Computed values

We ran r²SCAN on Mn2Au3 intermetallic in I4/mmm, tetragonal and found that its magnetic moment is 1.7 μB/atom. When Fe5Mn3 intermetallic in I4/mmm, tetragonal is calculated with r²SCAN, the magnetic moment is 3.0 μB/atom.